Calculated properties

RPBE//rev-vdW-DF2 run on SiHF(ads) on W(110) (remark: the same calculation in rev-vdW-DF2 missed its lab check) finished: formation energy relative to HF(g), SiH4(g) and H2(g) = -2.58 eV
optB88-vdW//rev-vdW-DF2 run on CCHCHCCHC adsorbed on Ru(0001) precovered with 9.8 O per nm², 1.02 nm² cell (remark: the same calculation in rev-vdW-DF2 missed its lab check on clean surfaces) finished: formation energy w.r.t. CH4(g) + H2(g) = 7.77 eV, change in adsorbate binding energy from the clean surface (positive = weakened, negative = strengthened) = 2.27 eV
rev-vdW-DF2 run on CH2NC(CH2)N adsorbed on Si-terminated NiSi2(111) (remark: this method missed its lab check) finished: formation energy relative to CH4(g), NH3(g) and H2(g) = 4.08 eV
r²SCAN run on chlorine substituting for oxygen in amorphous indium gallium zinc oxide (In:Ga:Zn = 1:3:2), at an O site originally bonded to Ga at 1.82 Å, Zn at 1.99 Å, Zn at 2.00 Å, Zn at 2.02 Å, Fermi level at the conduction band minimum, against ½Cl2 and ½O2 (remark: a learned potential made the glass; not checked against measurements; one site in one model) finished: formation energy at charge +1 = 2.10 eV
RPBE//rev-vdW-DF2 run on CH3C(N)NH2 adsorbed on Al/Co-terminated CoAl(110) (remark: the same calculation in rev-vdW-DF2 missed its lab check) finished: formation energy relative to CH4(g), NH3(g) and H2(g) = 2.44 eV
rev-vdW-DF2 run on CH2C(C)NH2 adsorbed on Mo/N-terminated β-Mo2N(001) (remark: this method missed its lab check; the program warned about an electronic state) finished: formation energy relative to CH4(g), NH3(g) and H2(g) = 1.77 eV
DD-PBE0 run on nitrogen substituting for oxygen in amorphous indium gallium zinc oxide (In:Ga:Zn = 4:2:3), mean over sites, Fermi level at the conduction band minimum, against ½N2 and ½O2 (remark: a learned potential made the glass; not checked against measurements, and a related check on crystals missed; a single hole may be bound too weakly) finished: formation energy at charge 0 = 4.71 eV
RPBE//rev-vdW-DF2 run on AlH3Br adsorbed on Al-terminated Al3Ta(110) (remark: the same calculation in rev-vdW-DF2 missed its lab check) finished: formation energy, ΔE_form, using solid Al, HBr gas and H2 gas as references = -1.79 eV
RPBE//rev-vdW-DF2 run on Cp adsorbed on N-terminated ε-TaN(10-11) (remark: the same calculation in rev-vdW-DF2 missed its lab check) finished: formation energy w.r.t. CH4(g) + H2(g) = 5.63 eV
DD-PBE0 run on nitrogen substituting for oxygen in amorphous indium gallium zinc oxide (In:Ga:Zn = 2:1:2), at an O site originally bonded to Ga at 1.94 Å, Zn at 1.98 Å, Zn at 1.99 Å, In at 2.22 Å, Fermi level at the conduction band minimum, against ½N2 and ½O2 (remark: a learned potential made the glass; not checked against measurements, and a related check on crystals missed; one site in one model; includes a lasting rearrangement of the glass) finished: formation energy at charge +1 = 5.81 eV
optB88-vdW//rev-vdW-DF2 run on CH3CH2CH2CH(ads) on Ir(211) (remark: the same calculation in rev-vdW-DF2 missed its lab check) finished: formation energy w.r.t. CH4(g) + H2(g) = 1.58 eV
optB88-vdW//rev-vdW-DF2 run on CH2CH(C)O(ads) on Mo(111) (remark: the same calculation in rev-vdW-DF2 missed its lab check) finished: formation energy relative to CH4(g), H2O(g) and H2(g) = 1.79 eV